Al adatom on the Al/Lu-terminated (100) surface of Cu3Au-type Al3Lu, most stable termination, unreconstructed by DFT-PBEsol (remark: not checked against measurements) -> effective formation energy (against the bulk, stoichiometric crystal at 300 °C) 1.19 eV
NiSi [Pnma], Si_{i} defect by RPBE (remark: not checked against measurements; its lowest form is Si on Ni's site plus Ni interstitial) -> effective formation energy (stoichiometric crystal at 300 °C) 2.59 eV, binding energy (positive if they attract) (Si on Ni's site and Ni interstitial) 0.81 eV
Al surface vacancy on CsCl-structured RhAl(111) with Al termination, most stable termination, unreconstructed by DFT-PBEsol (remark: not checked against measurements; this ideal face wouldn't be stable in equilibrium) -> effective formation energy (against the bulk, stoichiometric crystal at 300 °C) 0.70 eV
TiSi2 [Cmcm], V_{Ti} defect by DFT-r2SCAN (remark: this method missed its lab check on diffusion in compounds) -> effective formation energy (stoichiometric crystal at 300 °C) 0.90 eV
the La adatom on Si-terminated ThSi2-type LaSi2(101), ideal cut by DFT-r2SCAN (remark: not checked against measurements; its lowest form is Si vacancy plus Si adatom plus La adatom; a lower form of the defect may exist; another, rearranged cut of this plane is lower; this ideal face wouldn't be stable in equilibrium) -> effective formation energy (against the bulk, stoichiometric crystal at 300 °C) -0.20 eV
adsorbed Si atom on Si-terminated YSi(110) (CrB structure), most stable termination, unreconstructed by DFT-PBEsol (remark: not checked against measurements; uses lower magnetic states in which it wasn't relaxed; this ideal face wouldn't be stable in equilibrium) -> effective formation energy (against the bulk, stoichiometric crystal at 300 °C) 0.33 eV
Ni vacancy on Ni/Si-terminated fluorite NiSi2(110), bulk-terminated surface by RPBE (remark: not checked against measurements; its lowest form is Si vacancy plus Si on Ni's site; which defect holds an off-stoichiometry is unsure; this ideal face wouldn't be stable in equilibrium) -> effective formation energy (against the bulk, stoichiometric crystal at 300 °C) 0.04 eV
the Zr adatom on Si-terminated C49 ZrSi2(021), ideal cut by RPBE (remark: not checked against measurements; a lower form of the defect may exist; uses lower magnetic states in which it wasn't relaxed; another, rearranged cut of this plane is lower; this ideal face wouldn't be stable in equilibrium) -> effective formation energy (against the bulk, stoichiometric crystal at 300 °C) 1.80 eV